Compound & Symmetry & Method & Remark & ΔE_f [eV/atom] \\
\hline
Al6GaN3As4 & R3m & DFT (r2SCAN) & - & -0.53 \\
Li5PTe & P4/mmm & DFT (PBEsol) & - & -0.77 \\
LaHSe2 & P21/m & PBEsol+D3(BJ) & doubtful: it includes the strain energy of another functional's geometry & -1.20 \\
ZrSiP2 & Pm & DFT (r2SCAN) & - & -0.84 \\
Cs6Te2SeS & P3 & TM & - & -1.08 \\
In5GaAsP3Sb2 & P1 & hybrid DFT (HSE06) & - & -0.27 \\
Nb3Pd & Pm-3n & BEEF-vdW & - & -0.12 \\
Y4MoAl3 & I4/mmm & PET-OMat-S (machine-learned potential) & - & -0.21 \\
Ta4NbW5 & P4/mmm & MS1 & - & -0.10 \\
TiWP2 & P-3m1 & SOGGA & - & -0.89 \\
Y2PtPd & Fm-3m & optB88-vdW & doubtful: it includes the strain energy of another functional's geometry & -1.14 \\
AuCu2SiS4 & I-42m & rev-vdW-DF2 & doubtful: it includes the strain energy of another functional's geometry & -0.42 \\